* Pca21 ZrO$_2$ with N replacing 3.12% of the anions and Cl replacing 3.12% of the anions, stress-free Zr$_{32}$O$_{60}$N$_2$Cl$_2$ supercell, uniform ferroelectric switching through the tetragonal phase: DFT-LDA (remark: not checked against measurements) switching barrier E$_b$ 67.8 meV per formula unit, energy of the polarization-reversed state with respect to the starting state, for a fixed dopant arrangement 8.2 meV per formula unit, switched charge density along c divided by two (P$_s$) 54.1 μC cm⁻²
* InGaZnO$_4$ quenched into the amorphous state at 3 K ps⁻¹, O atom (of a hydroxyl; neighbours Zn at 2.10 Å (which has 4 O), In at 2.17 Å (5 O), In at 2.65 Å (6 O); H at 0.974 Å; 0.97 Å from the defect) at interstitial H (charge +1; as a hydroxyl; nearest metals Ga at 2.4 Å, Zn at 2.5 Å, In at 2.6 Å, In at 3.1 Å and Zn at 3.1 Å): r2SCAN with a full core hole (remark: such values missed their lab check; a learned potential made the glass) O K-edge NEXAFS onset shift referenced to the same atom without the defect 1.78 eV, O K-edge absorption centroid shift relative to the same atom without the defect 0.73 eV
* ZnSe (F-43m) with Br on 1.56% of the Se sites (3.4×10²⁰ cm⁻³), periodic array of neutral dopants, at the undoped r2SCAN lattice: r2SCAN meta-GGA (remark: the same calculation in HSE06 missed its lab check) change in optical m* on switching on spin-orbit coupling for the pristine host in the rigid-band approximation (RBA) at the same n-type carrier density 0.0 %
* wurtzite GaN in P63mc, Co on Ga's site, charge +2, no free-carrier scattering, 1e20 defects/cm³, averaged over directions: r2SCAN + T-matrix and Boltzmann transport (remark: this method missed its lab check on dopants that give free carriers; the defect's scattering is probably a little low; the change in the bonds probably reaches beyond the atoms calculated) κ$_L$ (300 K, defect IFC perturbation only) 163 W/m-K
* Hf0.5Zr0.5O2/SiO2 on Si(001), Si dangling bond (backed by two Si and one O) (charge +1; 1.0 Å into the Si from the Si/SiO2 interface at the channel's lower face; nearest its centre are Si at 0.0 Å, O at 1.6 Å and Si at 2.3 Å) in a stack: PBEsol on HSE06 geometries (remark: atoms' shifts narrowly missed their lab check; one small model of the interface) defect-induced Si 2p BE shift without final-state effects (one atom 4.2 Å from the defect center, lower signed value of the 2 site types there) 0.25 eV, defect-induced Si 2p core-level binding energy shift (initial-state approximation, single atom at 4.2 Å from the defect centre, higher-valued of 2 groups there) 0.34 eV, change in initial-state O 1s binding energy caused by the defect at one atom 4.5 Å from its centre 0.25 eV
* a C dangling bond (backed by three Si) with added H near the interface of SiO2 on the polar faces of 4H-SiC (model 4), 0.9 Å into the 4H-SiC from interface 2, the C face, (000-1), of 4H-SiC against SiO2: HSE06 hybrid DFT (remark: one site in one model; a lower structure may be missing; this method missed its lab check) energy released on binding a free H atom, with the defect in charge state 0 both before and after 4.45 eV, binding energy of H relative to the gas-phase atom (Fermi energy at the valence-band maximum of 4H-SiC, positive if favourable) 4.45 eV, binding energy with respect to free atomic hydrogen for a mid-gap Fermi level in 4H-SiC (positive means favourable) 4.43 eV, BE w.r.t. free H atom (positive = bound, E$_F$ at 4H-SiC CB edge) 2.86 eV
* decomposition of Ni(CO)$_4$* to Ni(CO)$_3$* + CO* on the (110) face of NiAl terminated by both aluminum and nickel and carrying 12.8 Al adatoms per square nanometer, simulation cell of 0.94 nm² in the surface plane: RPBE//rev-vdW-DF2 (remark: the surface itself rearranges; the saddle has no imaginary mode on a rigid slab) reverse activation barrier from the separately adsorbed products 1.24 eV
* Si(001)-(2×1) surface terminated with hydrogen except at the reaction site, band of the rock of GeH3 bonded to Ge (mixed with the rock of GeH3 bonded to Si; 2 modes per cell) at the reacting site after the step Ge2H6(g) → GeH3* + GeH3* (at the two atoms of one dimer (bare Si and bare Ge)), lateral cell size 2.4 nm²: rev-vdW-DF2 (remark: not checked against measurements; the product may have lower forms) I$_{IR}$ per cell (E ⊥ surface) 0.2 km/mol
* rutile GeO2 in P42/mnm, As on Ge's site next to Si on Ge's site, charge 0, spin 1/2, about C2v symmetry, nucleus: O with 2 Ge at 1.86 to 1.88 Å and 1 As at 1.95 Å, 1.95 Å from the atom with the most spin, mean of 2 alike: r2SCAN on HSE06 geometries (remark: this charge is never the stable one; in a test radical the isotropic part was over 25% off the all-electron value) a$_{iso}$(¹⁷O) -114 MHz, anisotropic ¹⁷O hyperfine coupling constant b (A∥ = a + 2b) -10.3 MHz
* gaseous SeH(vinyl), name: hydrido(vinyl)selenium: binary-encounter-Bethe (BEB) theory on G0W0 levels//ωB97X-D3(BJ) (remark: not checked against measurements) energy of the electron-impact ionisation cross-section maximum 64 eV
* OH/H-terminated GaAs(110) (one OH on each surface Ga, one H on each surface As), band of the antisymmetric C-H stretch of CH3 bonded to Si (6 modes per cell) at the reacting site after the step O-H* + SiMe3(NMe2) → O-SiMe3* + HNMe2, lateral cell size 1.4 nm²: DFT (PBEsol) (remark: the product may have lower forms) bond length averaged over the stretching bonds 1.104 Å
* gaseous InCpMe2, name: (cyclopentadienyl)dimethylindium: binary-encounter-Bethe (BEB) theory on G0W0 levels//ωB97X-D3(BJ) (remark: not checked against measurements) total electron-impact ionization cross section Q$_{ion}$(70 eV) 23.9 Å², total electron-impact ionization cross section Q$_{ion}$(100 eV) 23.1 Å², total electron-impact ionization cross section Q$_{ion}$(200 eV) 18.3 Å², total electron-impact ionization cross section Q$_{ion}$(500 eV) 10.8 Å², total electron-impact ionization cross section Q$_{ion}$(1000 eV) 6.56 Å²
* CH$_4$ adsorbed on the clean anatase TiO$_2$(001) surface, associative (non-dissociative) adsorption at 0.78 nm⁻²: HSE06-D3//r2SCAN+rVV10 (remark: the real surface's reconstruction is left out; the surface is metastable, as it has a lower form) adsorption energy (negative if bound) -0.23 eV
* amorphous In-Zn-O with In:Zn = 1:2, Zn atom (bonded to 4 O; 2.46 Å from the defect) at an O vacancy holding one H (charge +1; as H on metal; the missing O was bonded to 4 Zn; nearest metals Zn at 1.9 Å, Zn at 1.9 Å, Zn at 2.0 Å, Zn at 2.5 Å and Zn at 3.5 Å): r2SCAN meta-GGA (remark: not checked against measurements; a learned potential made the glass; without the cell's charged background, about 0.2 eV higher per unit of positive charge; with the core hole its sign may differ) initial-state Zn 1s core-level binding energy shift relative to the Zn average in the defect-free film 0.08 eV, initial-state chemical shift of the Zn 1s XPS binding energy from the same atom's defect-free value 0.20 eV
* reaction AlH3(N(CH3)3)* → AlH2(N(CH3)3)* + H* on Al/Co-terminated CoAl(110) precovered with 14.3 Al per nm², simulation cell of 0.91 nm² in the surface plane: RPBE//rev-vdW-DF2 (remark: the barrier may be too high, as the path starts above the reactants' lowest state) forward activation barrier from the adsorbed reactant 0.56 eV, transition-state energy relative to the gas-phase reactant -0.42 eV, change in transition-state energy from the clean surface, with both energies relative to the gas 2.02 eV
* pristine Ru(0001) slab, band of the C-C stretch of CH bonded to two C and Ru (mixed with the bend of CH bonded to two C and two Ru; the 2nd highest in wavenumber of 4 such; one mode per cell) at the reacting site after the step RuCp2 → C10H9Ru* + H* (RuCp2 dissociates at a C-H bond of a ring), lateral cell size 1.0 nm²: r2SCAN+rVV10 (remark: the product may have lower forms) bond length averaged over the stretching bonds 1.433 Å, bond-parallel Cartesian force constant k$_∥$ between the two bonded atoms 26.3 eV/Å², contribution of the assigned motion to the band 46 %
* diamond (C), substitutional tungsten impurity, defect charge -1, total spin 1/2, point symmetry close to D2d: HSE06 hybrid DFT integrated spin density summed over all C sites 0.35 electrons, integrated spin density summed over all W sites 0.65 electrons
* bare Cu2O(111), C atom (in C8H21N2Si; bonded to 2 H, N and C; one of 4 alike) of reacted SiH2(NEt2)2 (split into C8H21N2Si (on Cu and O) and H (on Cu)), coverage 0.81 per nm²: HSE06 ΔSCF on r2SCAN+rVV10 geometries (remark: its lab check passed, but had no case like this; another termination may be more stable; the surface is metastable, as it has a lower form; includes a rearrangement of the slab; other products may be lower) C 1s BE (vs. E$_{vac}$ of the adsorbate-free surface, one-point calibration to experiment) 291.76 eV
* C1 N4 Si2 in Aea2, no. 41, molybdenum-on-silicon substitution: HSE06 hybrid DFT most positive thermodynamically stable charge state 2 e
* reaction TiCpCl3* + SiI3* → TiCpCl2* + SiClI3* on Si/Ti-terminated Ti5Si3(0001): harmonic transition-state theory on optB88-vdW//rev-vdW-DF2 (remark: the same calculation in rev-vdW-DF2 missed its lab check on barriers; the program warned about an electronic state; the path may rise further; a much lower path may exist; only an estimate, as no saddle converged; further bonds break past the saddle) log10 of the forward rate constant in s⁻¹ at 200 °C, per site at unit coverages -5.6, log10 of the forward rate constant in s⁻¹ at 300 °C, per site at unit coverages -2.4, log10 of the forward rate constant in s⁻¹ at 400 °C, per site at unit coverages -0.2
* SiO$_2$/Ge(001) interface with a nearby oxygen vacancy, 5.3 Å into the amorphous SiO2 from interface 2, at a site bonded to 2 Si, Fermi level at the VBM of Ge, against O2 molecules: r2SCAN meta-GGA (remark: one site in one model; not checked against measurements) formation energy, charge state +2 9.22 eV, formation energy, charge state +1 8.28 eV, formation energy, charge state 0 5.21 eV
* Co in P63/mmc, under a constant hydrostatic pressure of 8 GPa, in shear on (0001) along [1-100], other stresses relaxed, stress and strain counted from the hydrostatic state: DFT (PBEsol) strain enthalpy at 14% shear strain 53.5 meV atom⁻¹
* 2H-MoTe$_2$ (P63/mmc) containing 1.6×10²¹ cm⁻³ substitutional S_Te defects (6.25% of Te sites), layered bulk, q = 0 dopants in a periodic supercell, cell fixed at the host r2SCAN+rVV10 lattice, dopant site 3m: r2SCAN+rVV10 (remark: not checked against measurements) average S nearest-neighbor distance 2.431 Å, S off-center displacement 0.34 Å, mean bond distance between the atom to be replaced and its first neighbours in the perfect host crystal 2.722 Å
* hydroxylated monoclinic HfO$_2$($\bar{1}$11) slab carrying 2.3 terminal OH groups, 2.3 bridging OH groups and 2.3 H$_2$O molecules per square nanometer of surface, Mo atom (bonded to 2 O and 2 Cl, and to 2 O of the surface) of intact adsorbed MoO2Cl2, adsorption density 0.76 nm⁻²: HSE06 ΔSCF on r2SCAN+rVV10 geometries (remark: its lab check passed, but had no case like this; its calibration, in a metal, may not carry over; a bond of the surface opens; less sure, as electrons probably drifted into a level that the hole pulls down; functionals disagree widely; less sure for a transition metal in a compound) Mo 3d5/2 BE (vs. E$_{vac}$ of the adsorbate-free surface, one-point calibration to experiment) 238.39 eV